When unstrained GaN (2H, P63mc) is measured, the band gap is 3.4 eV.
Task: estimate the HSE06@PBE result for wurtzite GaN in P63mc (-1% uniaxial strain along [0001]).
Answer: calculated minimum direct energy gap 3.253 eV

Q: What does HSE06 give for ordered AlSb₀.₅P₀.₅ in P3m1, #156?
A: The calculated minimum direct energy gap is 0.838 eV.

Q: What does SCAN give for α-GeTe in R3m, #160 (-0.8% biaxial strain in the (0001) plane)?
A: The calculated minimum direct energy gap is 0.464 eV.

In the lab, GaP0.5As0.5 (alloy, F-43m) shows a smallest direct gap of 2.04 eV (polycrystal, 1e+17 carriers per cm³, 300 K, electroreflectance).
Task: estimate the GW (G0W0@PBE) result for CuAu-ordered GaP₀.₅As₀.₅ (+1.5% biaxial strain in the (001) plane).
Answer: calculated minimum direct energy gap 1.616 eV

As measured, unstrained KF (rocksalt, Fm-3m) has a band gap of 10.9 eV (80 K, direct, Γ15(3/2)-Γ1 interband threshold, optical absorption).
Q: What does PBE0@PBE give for KF in Fm-3m (+1.5% biaxial strain in the (001) plane)?
A: The calculated minimum direct energy gap is 9.048 eV.

Q: What does PW91 give for BaSb2O6 in P-31m?
A: The calculated minimum direct energy gap is 3.282 eV.

Experiment gives unstrained ZnSe (cubic, F-43m) a band gap of 2.6 eV.
Task: estimate the HSE06@PBE result for zinc-blende ZnSe (+1% uniaxial strain along [001]).
Answer: calculated minimum direct energy gap 2.339 eV

Q: What does WC give for MgAgAs-type NiLuSb?
A: The calculated minimum direct energy gap is 1.218 eV.